At the hybrid DFT (HSE06) level, CuAlGe2Si4As4 (C222) shows a cell volume per atom of 21 A^3/atom.
According to r2SCAN+rVV10, ThPa2Te2 (I4/mmm) has a density ρ of 11.93 g cm⁻³, an energy above the lowest-energy combination of other phases of 280 meV atom⁻¹, a cohesive energy (E_coh) of 5.64 eV atom⁻¹ and an electronic density of states at the Fermi level N(EF) of 1.47 per eV per atom.
According to DFT (r2SCAN), Pb3GeS4 (Pm) (remark: without LO-TO splitting) has a highest-frequency Γ mode without LO–TO splitting of 300 cm-1.
According to r2SCAN with the gap of HSE06, with independent particles, YBi3O6 (Ia-3) has a k_film(193 nm) of 1.64 and a Re(ñ) of the film at 193 nm of 2.66.
At the Boltzmann equation in PET-MAD, on a structure that the potential relaxed and DFT didn't level, Al2GeSe (I-42d) (temperature: 300) shows a relative coherence contribution to the lattice thermal conductivity at room temperature (BTE, machine-learned potential) of 1.00 %, a 4ph share of the total scattering rate of heat-carrying phonons at room temperature (phonon BTE with an ML potential) of 12.0 %, a Λ50 at room temperature (phonon BTE, MLIP) of 253.4 nm, a lattice thermal conductivity κa at room temperature (Boltzmann transport, ML potential) of 24.29 W/m·K, a lattice thermal conductivity κb at room temperature from BTE calculations with an ML potential of 24.29 W/m·K and a c-axis κ_lat at room temperature from Boltzmann transport with a machine-learned force field of 24.05 W/m·K.
At the DFT (r2SCAN) level, the (010) surface of BaZnClF3 (Cmc21) shows a surface energy of 0.3 J/m^2.
According to DFT (r2SCAN), the BaSrF(001) surface (P4/nmm) has a surface energy of 0.4 J/m^2.
According to DFT (r2SCAN), Rb2TlCdGaSe4 (P212121) has an enthalpy of formation of -1.0 eV atom⁻¹.
According to DFT (r2SCAN), BaBi6O (R-3m) (remark: with spin-orbit coupling) has an energy above the lowest-energy combination of other phases of 53 meV atom⁻¹.
According to DFT (r2SCAN), Ti4Fe3Co (Im-3m) has a G of 88 GPa and a modulus of elasticity in tension of 214 GPa.
According to Boltzmann equation in r2SCAN+rVV10, HgSe4 (P3121) (temperature: 300) has a κl,avg (300 K, phonon BTE, r2SCAN) of 0.67 W/m·K, a smallest principal value of the lattice thermal conductivity tensor at room temperature from the Boltzmann transport equation with r²SCAN of 0.58 W/m·K, a lattice thermal conductivity anisotropy ratio κ_max/κ_min at room temperature (BTE, r2SCAN) of 1.48, an average relative linewidth ⟨Γ/ω⟩ at room temperature from the r2SCAN phonon Boltzmann equation of 2.88 % and a Wigner coherence term as a fraction of the total lattice thermal conductivity at room temperature (r2SCAN, Boltzmann transport) of 16.78 %.
According to DFT (r2SCAN), the Ra2Ni2Cu(0001) surface (P-3m1) (spin-unpolarized) has a surface energy of 0.2 J/m^2.
At the DFT (r2SCAN) level, Tl2SiO3 (Cmc21) shows a density ρ of 7.45 g cm⁻³, an energy above the lowest-energy combination of other phases of 31 meV atom⁻¹ and a cohesive energy (E_coh) of 4.80 eV atom⁻¹.
According to r2SCAN+rVV10, Ta4MoSe10 (P-3m1) (remark: the magnetic order is undecided) has a magnetic moment per atom of 0.1 μ_B/atom.
Experimentally, Sb2Se3 (Pnma) has a band gap of 1.15 eV. At the hybrid DFT (HSE06) level, rhombohedral Sb2Se3 (R-3m) shows a calculated bandgap energy of 0.3 eV.
According to r2SCAN+U with independent particles and HSE06's gap, at long wavelengths, TiV2O4 (Fd-3m) (gap: HSE06, wavelength: 589, thickness: 30) has a long-wavelength refractive index (IPA) of 2.48 and an independent-particle birefringence Δn in the long-wavelength limit of 0.011.